Formula, Space group, Method, Formation enthalpy [eV/atom], observed
CoErSi, "Pnma, No. 62", DFT-r2SCAN, -0.72, -
W5La36SeO72, "P-1, No. 2", DFT-r2SCAN, -3.44, -
MoS2, "P63/mmc, No. 194", HSE06+D3, -0.97, "formation enthalpy = -65.8 kcal/mol (298 K, crystalline, fluorine bomb calorimetry)"
MgHf3N, Cmcm, DFT-r2SCAN, -0.74, -
GaFe47Ge16, "I4/mmm, No. 139", DFT-r2SCAN, -0.06, -
Ga2MgPbN4, "I-42m, No. 121", DFT-r2SCAN, -0.28, -
Sn4Cu4Pr3, "Immm, No. 71", DFT-r2SCAN, -0.58, -
GaRuO4, Cmmm, DFT-r2SCAN, -1.45, -
CdSb4Se7, "P-3m1, No. 164", r2SCAN+rVV10, -0.34, -
In5As3Se3, "Cm, No. 8", HSEsol, -0.46, -
Nb6Mo5Os, Immm, DFT-r2SCAN, -0.20, -
Mo17OsN36, "Cm, No. 8", DFT-r2SCAN, -0.32, -
Mg2P2Se6, "R-3, No. 148", vdW-DF-cx, -0.60, -
HfMgSc2, "Pmm2, No. 25", DFT-PBEsol, 0.08, -
ordered NaBr0.5Cl0.5, "R-3m, No. 166", r2SCAN+rVV10, -1.97, -
InS, "Pnnm, No. 58", DFT-r2SCAN, -0.71, formation enthalpy = -33 kcal/mol (298 K)
Ti6CO2, "P-31m, No. 162", DFT-r2SCAN, -1.54, -
BiLa2Te, "R-3m, No. 166", DFT-r2SCAN, -1.59, -
stibioclaudetite (SbAsO3), -, r2SCAN+rVV10, -1.39, -
MnPaSi, "Pnma, No. 62", DFT-r2SCAN, -0.47, -
LiBaB3S6, Cc, DFT-r2SCAN, -1.07, -
W5Si3, "I4/mcm, No. 140", DFT-r2SCAN, 0.00, "formation enthalpy = -170 kJ/mol, or -0.22 eV/atom"
ordered Mg0.125Cd0.875O, "P3m1, No. 156", DFT-r2SCAN, -1.38, -
Zn2PdMg, "Fm-3m, No. 225", r2SCAN+rVV10, -0.36, -